DFT results

## a-SiO$_2$ with an OH site density of 4.1 sites/nm², MoO2Cl2 adsorbed on a full inhibitor layer of acetic acid (bound by AcOH + OH* → C2H3O2* + H2O; 3.4 per nm²), 1.45 nm² slab cell, gas phase at 10 Pa
transition-state theory on rev-vdW-DF2//r²SCAN+rVV10 results
remark: not checked against measurements; one patch of a glass that a learned potential made; the slab has a lower form; with estimated vibrations
base-10 logarithm of the equilibrium fractional coverage of the intact adsorbate at 400 °C, without reactions: -9.2